Computed values

Crystal & System & Functional & Remark & D(E) averaged from about 0.2 eV below to about 0.2 eV above E$_F$ [states/eV per atom] \\
\hline
La$_5$Mg$_6$Sr & (001) thin film, t$_{film}$ ≈ 8 Å, surface ∥ parent {110}_cubic, outermost La → Lu & HISS & doubtful & 0.715 \\